Within PBE, the v_N^{0} defect in trigonal vanadium molybdenum nitride VMoN2 (space group P-3m1, No. 164) (36-atom host supercell, chemical potentials taken from the elemental phases) is found to have a defect formation energy of 2.17 eV. The V_Zr^{0} defect (4-fold site) in tetragonal Zr3GeO8 (space group I-42m, No. 121) (24-atom host supercell, chemical potentials taken from the elemental phases) was studied in LDA (remark: doubtful: it includes the strain energy of another functional's geometry), where its defect formation energy equals 17.89 eV. A neutral O vacancy in Nb2CO (space group R-3m) (28-atom cell, from the pure elements) was studied in MACE-MPA-0 (machine-learned potential), where its defect formation energy equals 4.14 eV. Within PBE+D3(BJ), the Sb_In^{0} defect in trigonal InGa2As2Sb (space group P3m1, No. 156) (24-atom host supercell, chemical potentials taken from the elemental phases) (remark: doubtful: it includes the strain energy of another functional's geometry) is found to have a defect formation energy of 1.82 eV. Within PBEsol, the V_S^{0} defect in orthorhombic CdZnSSe (space group Pmm2, No. 25) (biaxial ε_∥ = +0.75% on (100) ≡ {100}_tet, 32 atoms/cell, μ_i from the pure elements) is found to have a defect formation energy of 2.96 eV. Within PBE+D3(BJ), the S_Se^{0} defect (site 1 of 3) in trigonal ordered InSe0.75S0.25 (space group P3m1, No. 156) (32-atom host supercell, chemical potentials taken from the elemental phases) is found to have a defect formation energy of -0.25 eV. The F_i^{0} defect in trigonal scandium gallium nitride Sc5GaN6 (space group P-3m1, No. 164) (48-atom host supercell, chemical potentials taken from the elemental phases) was studied in SevenNet-l3i5 (machine-learned potential), where its defect formation energy equals -1.02 eV. Within MACE-MPA-0 (machine-learned potential), the V_Ir^{0} defect in rutile-type iridium oxide (24-atom cell, O-rich growth conditions) is found to have a defect formation energy of -0.01 eV.